{"formula": "KBiF6", "sg": "P42/mcm", "xc": "DFT-PBE", "remark": "doubtful: it includes the strain energy of another functional's geometry", "E_f [eV atom⁻¹]": -2.19}
{"formula": "CsCrF₃", "sg": "C2/m, monoclinic", "xc": "DFT-PBEsol", "E_f [eV atom⁻¹]": -2.40}
{"formula": "AgMnF4", "sg": "P-43m", "xc": "revPBE", "remark": "doubtful: it includes the strain energy of another functional's geometry", "E_f [eV atom⁻¹]": -1.81}
{"formula": "PdNi₂Sn₂", "sg": "Pmma, orthorhombic", "xc": "DFT-PBE", "E_f [eV atom⁻¹]": -0.35}
{"formula": "CaNTe₃", "sg": "R3̄, rhombohedral", "xc": "vdW-DF-cx", "remark": "doubtful: it includes the strain energy of another functional's geometry", "E_f [eV atom⁻¹]": -0.18}
{"formula": "Co₄SiGe₃", "sg": "Cm, monoclinic", "xc": "r2SCAN+rVV10", "E_f [eV atom⁻¹]": -0.15}
{"formula": "NbMo3C2N2", "sg": "P3m1", "xc": "r2SCAN+D3(BJ)", "E_f [eV atom⁻¹]": -0.48}
{"formula": "SrPbSi₂O₆", "sg": "P4/mmm, tetragonal", "xc": "MACE-MPA-0 (machine-learned potential)", "E_f [eV atom⁻¹]": -2.38}
{"formula": "PtNiSi₄", "sg": "R3̄m, rhombohedral", "xc": "DFT-PBEsol", "E_f [eV atom⁻¹]": -0.45}
{"formula": "TiSi₃O₈", "sg": "P6̄m2, hexagonal", "case": "P6̄m2-type order, 30% pairs of dissimilar atoms", "xc": "DFT-PBE", "remark": "doubtful: it includes the strain energy of another functional's geometry", "E_f [eV atom⁻¹]": -2.77}
{"formula": "WTa₃Se₂Te₆", "sg": "P3m1, trigonal", "xc": "rVV10", "E_f [eV atom⁻¹]": -0.26}
{"formula": "LiBiSe₃", "sg": "R3̄c, rhombohedral", "xc": "DFT-PBE", "remark": "doubtful: it includes the strain energy of another functional's geometry", "E_f [eV atom⁻¹]": -0.24}